MgCd2ZnO4 [Pm] by PBE+D4 => calculated smallest direct gap 0.587 eV